compound, system, theory, remark, result
bare (111) face of copper, "reaction PhSH → SH* + C6H5* (PhSH = benzenethiol), A = 0.88 nm² per cell", r²SCAN+rVV10, not checked against measurements, reaction energy (from the separated reactants to the adsorbed products) -1.44 eV
β-Si3N4(0001) with a NH2 coverage of 6.0 nm⁻² and a NH coverage of 6.0 nm⁻², "etch step (*N)2(*NH)SiF + PF3(g) → (*N)2SiF2 + *NH(PF2) (PF3 breaking the Si-N back bond (to *NH)), surface area of 1.50 nm² per cell", ωB97M-V//r²SCAN+rVV10, not checked against measurements, reaction energy (from the separated reactants to the product) 2.76 eV
"TiN(111), with a full layer of O in the places of the next N, and H on one O in three", "reaction O-H* + hexyne → O-(hexyne·H)* (hexyne = 3-hexyne), 0.93 nm² cell", r²SCAN+rVV10, not checked against measurements, reaction energy (from the separated reactants to the adsorbed products) -1.40 eV
WCl6* + SiI3* -> WCl5* + SiClI3* on Si-terminated tetragonal WSi2 (112), -, rev-vdW-DF2, this method puts whole depositions too far uphill; an adsorbate has partly split, reaction energy (each species adsorbed separately) -0.42 eV
the reaction CCHCHCHCHCC* + O* → CCHCHCCHCC* + OH* on Mo(110), -, r²SCAN+rVV10//rev-vdW-DF2, not checked against measurements, reaction energy (each species adsorbed separately) 0.81 eV
a-Ta2O5 (4.7 OH/nm²), "reaction O-H* + Hf(NMe2)4 → O-Hf(NMe2)3* + HNMe2 (Hf(NMe2)4 = tetrakis(dimethylamido)hafnium) at a full inhibitor layer of ethanol (bound by EtOH + OH* → C2H5O* + H2O; 4.7 per nm²), less one molecule per cell,, A = 1.27 nm² per cell", HSE06-D3(BJ)//r²SCAN+rVV10, not checked against measurements; one patch of a glass that a learned potential made; the slab has a lower form, reaction energy (from the separated reactants to the adsorbed products) -2.02 eV; reaction energy (from the separated reactants to the separated products) -1.88 eV
HfO2 glass, "reaction Hf-O + HBr → Hf-Br + H-O of one molecule with one Hf-O bond, local geometry of one site picked for a low-energy final state: 2.08 Å bond from the attacked Hf (6 O ligands) to the leaving O (bound to 3 Hf, angles to the bond 111° and 139°)", rev-vdW-DF2 on r²SCAN+rVV10 geometries, the same calculation in r2SCAN+rVV10 missed its lab check on reaction energies; a learned potential made the glass; other bonds change too; the search is unsure in glasses with a metal; the molecule falls apart with no barrier, "reaction energy (from the free gas and the empty glass, negative if favourable) 0.10 eV"
"H-covered Si(001)-2×1, with one Ge atom in the nearest like top site that isn't bonded to the site", "reaction H* + H* → H2(g) (recombinative desorption) at the two atoms of one dimer (Si-H and Si-H), 2.36 nm² cell", RPBE//r²SCAN+rVV10, not checked against measurements, "reaction energy (to the separated products) 1.84 eV; reaction energy (to the adsorbed products, before desorption) 1.86 eV; desorption energy of the gaseous product -0.02 eV"
reaction Al(CH3CH(CH2)CH3)2(EtCp)* → Al(CH3CH(CH2)CH3)2* + (EtCp)* on Al-terminated RuAl(100), -, rev-vdW-DF2, this method puts whole depositions too far uphill, reaction energy (each species adsorbed separately) 0.08 eV
the reaction CHCHCHCHC* → CHCHCHC* + CH* on Al/Ir-terminated IrAl(110), -, optB88-vdW//rev-vdW-DF2, not checked against measurements, reaction energy (each species adsorbed separately) 0.34 eV
the reaction BH2N(C(CH3)(NCH3))(CH3)* → Me-amd* + BH2* on Ni(111), "Me-amd: N,N'-dimethylacetamidinate", RPBE//rev-vdW-DF2, not checked against measurements, reaction energy (each species adsorbed separately) 0.54 eV
the reaction AlH2(CH3)* → AlH2* + CH3* on Al-terminated Al3Ta(110), -, rev-vdW-DF2, this method puts whole depositions too far uphill, reaction energy (each species adsorbed separately) 0.79 eV
the reaction SiCl2(CH3)2* → SiCl2CH3* + CH3* on Ir(111), -, RPBE//rev-vdW-DF2, not checked against measurements, reaction energy (each species adsorbed separately) -0.64 eV
the reaction Co(tmeda)Cl2* → Co(tmeda)Cl* + Cl* on Co/Si-terminated CoSi(100), tmeda: tetramethylethylenediamine, RPBE//rev-vdW-DF2, this method puts whole depositions too far uphill, reaction energy (each species adsorbed separately) 0.07 eV
reaction CCHCC* → CHC* + C2* on Si-terminated PtSi(011) (axes b < a < c), -, rev-vdW-DF2, not checked against measurements, reaction energy (each species adsorbed separately) 1.48 eV
alpha-cristobalite SiO2(101) with 4.9 surface Si-H sites/nm², "reaction aniline → NHPh* + H* (by N-H scission, opening one of the surface's Si-O bonds), A = 1.63 nm² per cell", ωB97M-V//r²SCAN+rVV10, not checked against measurements, reaction energy (from the separated reactants to the adsorbed products) 0.89 eV
MoCl4* + SiI3* -> MoCl3* + SiClI3* on Si-terminated tetragonal MoSi2 (112), -, r²SCAN+rVV10//rev-vdW-DF2, this method puts whole depositions too far uphill; an adsorbate has partly split, reaction energy (each species adsorbed separately) -1.59 eV
the reaction CCCHCO* → CHCC* + CO* on Ru(10-11), -, rev-vdW-DF2, not checked against measurements, reaction energy (each species adsorbed separately) -0.77 eV
*AlH2(CH2CHCH2) → *AlH(CH2CHCH2) + *H on the Al/Ni-terminated NiAl(110) facet, -, r²SCAN+rVV10//rev-vdW-DF2, this method puts whole depositions too far uphill, reaction energy (each species adsorbed separately) -0.25 eV
reaction SiH3SiH2SiH2* → SiH2SiH2* + SiH3* on Si-terminated IrSi(011) (axes b < a < c), -, r²SCAN+rVV10//rev-vdW-DF2, not checked against measurements; an adsorbate has partly split; a pose with a barely broken bond is lower, reaction energy (each species adsorbed separately) -1.23 eV
"amorphous MoO3 with an OH density of 4.1 nm⁻², as a model of native Mo oxide", "reaction Ru(tmm)(CO)3 → Ru(tmm)(CO)2* + CO (Ru(tmm)(CO)3 = tricarbonyl(trimethylenemethane)ruthenium) at a full inhibitor layer of acetic acid (bound by AcOH + OH* → C2H3O2* + H2O; 4.1 per nm²), less one molecule per cell,, A = 1.46 nm² per cell", HSE06-D3(BJ)//r²SCAN+rVV10, not checked against measurements; a structure isn't fully relaxed; one patch of a glass that a learned potential made; the reference layer relaxed to a lower form, reaction energy (from the separated reactants to the adsorbed products) 0.61 eV
the reaction SiI* → I* + Si* on Si/Ti-terminated C54-TiSi2(131) (axes a < b < c), -, r²SCAN+rVV10//rev-vdW-DF2, not checked against measurements; the surface itself rearranges, reaction energy (each species adsorbed separately) -1.14 eV
hydrogenated amorphous SiCN with 39 atomic percent hydrogen (simulated as Si36N22C28H54), "reaction Si-N + HCl → Si-Cl + H-N of one molecule with one Si-N bond, at one 1.77 Å bond picked for a low transition state, with the attacked Si bonded to 1 H, 1 N and 2 C, and the leaving N to 1 H and 2 Si at angles of 114° and 121° to the bond", r²SCAN on r²SCAN+rVV10 geometries, the same calculation in r2SCAN+rVV10 missed its lab check on reaction energies; the glass is a bond-switching model, "reaction energy (from the free gas and the empty glass, negative if favourable) -1.42 eV"
methyl-terminated OSG (SiCOH) with Me/Si ≈ 0.67 (Si27C18O45H54 cell), "reaction Si-CH3 + H2S → Si-SH + CH4 of one molecule with one Si-CH3 bond, at a typical Si–C linkage of 1.85 Å, target Si bonded to 3 O and 1 C, leaving C to 3 H and 1 Si, with Si–C–X angles of 108°, 112° and 113°", PBE0-D3(BJ) on r²SCAN+rVV10 geometries, the same calculation in r2SCAN+rVV10 missed its lab check on reaction energies; the glass is a bond-switching model, "reaction energy (from the free gas and the empty glass, with the by-product removed to the gas, negative if favourable) -0.68 eV"
the reaction Rh(hfac)(CO)* → Rh(hfac)* + CO* on Rh(111), hfac: hexafluoroacetylacetonate, RPBE//rev-vdW-DF2, this method puts whole depositions too far uphill, reaction energy (each species adsorbed separately) 0.29 eV
"RhSi(011) surface process RhCl2* + H* → RhCl* + HCl* (terminating layer Si, MnP-type crystal, axis order b < a < c)", -, rev-vdW-DF2, this method puts whole depositions too far uphill, reaction energy (each species adsorbed separately) 0.89 eV
H/Si(001)-(2×1) with one C atom at the nearest like surface site not directly bonded to the active site, "reaction H* + H* → H2(g) (recombinative desorption) at neighbouring atoms of two dimers in one row (Si-H and Si-H), A = 2.36 nm² per surface cell", ωB97M-V//r²SCAN+rVV10, not checked against measurements, "reaction energy (to the separated products) 2.68 eV; reaction energy (to the adsorbed products, before desorption) 2.62 eV; desorption energy of the gaseous product 0.06 eV"
cyclo[CH(SiCl)CHCHCHCH]* ⟶ cyclo[CH(Si)CHCHCHCH]* + Cl* on Mo3Si(110) with Si termination, -, r²SCAN+rVV10//rev-vdW-DF2, not checked against measurements, reaction energy (each species adsorbed separately) 0.43 eV
reaction Mo(NH2)(Cp)* → Mo(NH2)* + (Cp)* on Mo/N-terminated β-Mo2N(001), -, optB88-vdW//rev-vdW-DF2, this method puts whole depositions too far uphill, reaction energy (each species adsorbed separately) 0.82 eV
the reaction CH3NC(CH3)NCH2* → CH3CNCH2* + CH3N* on Ni/Si-terminated NiSi(111), -, RPBE//rev-vdW-DF2, not checked against measurements, reaction energy (each species adsorbed separately) -0.09 eV
"hydroxylated α-Al2O3(0001), with 15.3 bridging OH per nm²", "reaction O-SiMe3* + AlMe3 → O-AlMe2* + SiMe4 (inhibitor's displacement; following O-H* + SiMe3(NMe2) → O-SiMe3* + HNMe2; the grafted Si is bonded to one O of the surface), 1.37 nm² cell", ωB97M-V//r²SCAN+rVV10, not checked against measurements; other bonds change too, "reaction energy (from the separated reactants to the separated products) -1.02 eV; reaction energy (from the separated reactants to the adsorbed products, before desorption) -1.55 eV; desorption energy of the gaseous product 0.52 eV"
reaction Ta(N(CH3)2)2* → Ta(N(CH3)2)* + N(CH3)2* on Si-terminated TaSi2(10-12), -, r²SCAN+rVV10//rev-vdW-DF2, this method puts whole depositions too far uphill, reaction energy (each species adsorbed separately) -0.13 eV